First-principles data

crystal & symmetry & theory & result \\
\hline
Al4Li3 & P-4m2, tetragonal & r²SCAN & net spin moment 0.0 μB per atom \\
BiCO3F & Amm2, orthorhombic & HSE & computed direct band gap 5.93 eV; bandgap calculated with spin–orbit coupling (SOC) 4.70 eV; mass density 5.69 g/cm3; energy above the lowest-energy combination of other phases 8 meV atom⁻¹ \\
W3O6(BO3)2 & Cm & at 0 K, r²SCAN & largest clamped electro-optic coefficient 18.07 pm/V; maximum clamped electro-optic figure of merit n³r 127.8 pm/V; maximum ratio of clamped n³r to the dielectric constant in the field direction 15.60 pm/V \\
CdOHBr & P63mc, hexagonal & HSE & computed direct band gap 2.90 eV \\